Computed values

r²SCAN predicts that Cd3FeCu2O6 (C2/m) has an energy of formation of -1.00 eV/atom.
optB88-vdW gives tetragonal Au2PdIn (I4/mmm, tetragonal) an energy of formation of -0.25 eV/atom.
RPA@r2SCAN gives Ta2VRh (P4/mmm) an energy of formation of -0.29 eV/atom.
PBEsol gives Ca2Pd2Cd (Immm) an energy of formation of -0.64 eV/atom.
r²SCAN predicts that orthorhombic Hf3TiCN3 (Pmmm, orthorhombic) has an energy of formation of -1.72 eV/atom.
PBEsol predicts that trigonal Al6PSb5 (P3m1, trigonal) has an energy of formation of -0.15 eV/atom.
PBEsol gives tetragonal HfTiMnAu (P4mm, tetragonal) an energy of formation of -0.38 eV/atom.
WC predicts that tetragonal Sr2RuAgSi2 (P-4m2, tetragonal) (remark: doubtful: it includes the strain energy of another functional's geometry) has an energy of formation of -0.33 eV/atom.
HSE06 gives orthorhombic RbNaH2I4 (I222, orthorhombic) an energy of formation of -0.81 eV/atom.
TM predicts that MoCuAl2 (P4/mmm) has an energy of formation of -0.22 eV/atom.
r²SCAN predicts that Co4P4SeS3 (R3) has an energy of formation of -0.57 eV/atom.
HSE06 gives orthorhombic Pt5Pb3 (Cmmm, orthorhombic) an energy of formation of -0.10 eV/atom.
MACE-MPA-0 (machine-learned potential) predicts that tetragonal Mg4La2AlInO2 (I4/mmm, tetragonal) has an energy of formation of -1.20 eV/atom.
PET-OMAD-S+D3(BJ) (machine-learned potential) predicts that rhombohedral KLaCs2I6 (R3, rhombohedral) (remark: doubtful: it relaxed to a cell whose proportions differ from the given one's by over 8%) has an energy of formation of -1.73 eV/atom.
rev-vdW-DF2 gives orthorhombic TiRh2Zn (Pmmm, orthorhombic) (remark: doubtful: it includes the strain energy of another functional's geometry) an energy of formation of -0.74 eV/atom.
PBEsol gives orthorhombic BaSrCu4 (Immm, orthorhombic) an energy of formation of 0.02 eV/atom.
r²SCAN predicts that tetragonal KInCl4 (I-4, tetragonal) has an energy of formation of -1.65 eV/atom.
vdW-DF2 gives HfTiNi3W (R3m) (remark: doubtful: it includes the strain energy of another functional's geometry) an energy of formation of -0.17 eV/atom.
LDA predicts that Sr2CaMg3 (P4/mmm) (remark: doubtful: it includes the strain energy of another functional's geometry) has an energy of formation of -0.06 eV/atom.
optPBE-vdW predicts that monoclinic Mg2Al3InO8 (Cm, monoclinic) has an energy of formation of -2.82 eV/atom.
LDA predicts that Ba2SrGa2 (P-3m1) has an energy of formation of -0.30 eV/atom.
PET-OMAD-S (machine-learned potential) predicts that trigonal CGe12Si3 (P3m1, trigonal) has an energy of formation of 0.17 eV/atom.
PBEsol predicts that trigonal InGa4AlP6 (P3m1, trigonal) has an energy of formation of -0.38 eV/atom.
r²SCAN gives monoclinic In2AlGa3As4P2 (Cm, monoclinic) an energy of formation of -0.43 eV/atom.
PBEsol predicts that tetragonal YHfCu (P4/nmm, tetragonal) has an energy of formation of -0.09 eV/atom.
LAK gives tetragonal Au2Pd2SnSb (I4mm, tetragonal) (remark: doubtful: it includes the strain energy of another functional's geometry) an energy of formation of -0.15 eV/atom.
r²SCAN predicts that AlPS2Se2 (C2) has an energy of formation of -0.59 eV/atom.
HSE06 gives tetragonal CdMgSn (P4/nmm, tetragonal) (remark: doubtful: it includes the strain energy of another functional's geometry) an energy of formation of -0.06 eV/atom.
PBEsol gives orthorhombic V2WGe2Si4 (C222, orthorhombic) an energy of formation of -0.39 eV/atom.
MACE-MPA-0 (machine-learned potential) gives tetragonal TaMo7 (P4/mmm, tetragonal) an energy of formation of -0.06 eV/atom.
OFR2 gives orthorhombic NaLi5H4At2 (C222, orthorhombic) an energy of formation of -0.61 eV/atom.
LDA predicts that Sn4GeSe5 (I4) has an energy of formation of -0.39 eV/atom.